When LiGaPo2 (I-42d) is calculated with HSE06 hybrid DFT, the calculated minimum vertical gap between the valence and conduction bands is 1.39 eV, the calculated SOC-corrected band gap is 0.51 eV and the calculated min. direct gap (incl. SOC) is 0.51 eV.

We ran r2SCAN meta-GGA on the Ba-Zn-In compound Ba$_3$Zn$_2$In$_4$ (C2/m, #12) and found that its reflection dip wavelength λ$_{dip}$ is 470 nm and its reflectivity at the dip wavelength is 49 %.

We ran r2SCAN meta-GGA on the lanthanum chromium manganese carbide LaCrMnC$_2$ (I$\bar{4}$m2, #119) and found that its hyperbolic window width is 0.00 eV and its absorptive part ε$_2$ of the interband dielectric function averaged from 800 to 2500 nm is 33.

When Cu6ZnGa2 (C2/m) is calculated with r2SCAN meta-GGA, the unscreened intraband plasma energy is 8.38 eV, the unscreened plasma energy (minimum over polarisation directions) is 7.54 eV, the lowest bulk plasmon energy is 14.79 eV, the localized surface plasmon resonance quality factor −ε$_1$/ε$_2$ at 633 nm is 1.1, the solar absorptance of an opaque sample is 22 % and the T$_{vis}$ of a 10 nm film is 32 %.